r²SCAN gives CaAcAl$_{3}$O$_{7}$ (space group P2$_{1}$) an E$_{form}$ of -3.44 eV atom⁻¹.
r2SCAN+rVV10 gives TiMo$_{2}$Se$_{4}$S$_{2}$ (space group P3m1) a real part of the relative permittivity at 633 nm of 15 and an imaginary part of the relative permittivity at 633 nm of 5.9.
r²SCAN predicts that Sr$_{3}$Ag$_{8}$Zn$_{3}$ (space group C2/m) has a calculated bandgap of 0.00 eV.
r²SCAN gives the 99Ru Mössbauer spectrum of Y6RuGa2 (space group P-62m) a Ru isomer shift relative to Ru metal of 0.12 mm/s, a Ru quadrupole coupling constant of 0.35 mm/s, a principal component of the electric field gradient at the ruthenium site of 4.52 ×10²¹ V/m² and a (V$_{xx}$ − V$_{yy}$)/V$_{zz}$ at the Ru site of 0.00.
r2SCAN+U+rVV10 gives V2Br3Cl (space group C2/m) an electron effective mass parallel to the layers of 1.9 m0, a density of states effective mass for electrons of 8.0 m0, a N$_{c}$ at room temperature of 5.7e+20 cm^-3, an energy offset of the next same-spin conduction band of 0.02 eV, a hole mass of 5.3 m0 and an in-plane m$_{h}$* of 3.7 m0.
r2SCAN+rVV10 gives AuCa₂Te (space group Cmcm, orthorhombic) a perceptual lightness L* of 62, a redness (a*) of -3, a CIELAB yellow-blue coordinate b* of -8 and a C* (CIELAB color) of 8.
r²SCAN gives Li$_{3}$YNp$_{2}$Se$_{6}$ (space group C2/m) a neptunium site moment of 3.71 μ_B.
r2SCAN+U gives Co3W(PO4)6 (space group P1) a cell volume per atom of 13.1 Å³ per atom.
r²SCAN predicts that Au$_{2}$GeSb (space group Pmmn) has an imaginary part of the interband dielectric function at 0.5 eV of 120, an imaginary part of the interband dielectric function at 0.75 eV of 44, an imaginary part of the interband dielectric function at 1 eV of 33, an imaginary part of the interband dielectric function at 1.25 eV of 28, an imaginary part of the interband dielectric function at 1.5 eV of 27 and an imaginary part of the interband dielectric function at 2 eV of 19.
r2SCAN+rVV10 predicts that C$_{16}$H$_{18}$ClNO$_{2}$S (space group P$\bar{1}$) has an electron effective mass m$_{e}$* (17° off the b-axis) of 6.0 m0 and an electron effective mass along an axis tilted 19 degrees from [011] of 12 m0.
r2SCAN+U gives CaZnCoF$_{6}$ (space group P$\bar{3}$1c) a net spin moment of 0.33 Bohr magnetons per atom.
r²SCAN gives Na2LiScCl6 (space group R3) a convex hull distance ΔE$_{hull}$ of 11 meV per atom, an E$_{coh}$ of 3.78 eV atom⁻¹ and a density of 2.24 g cm⁻³.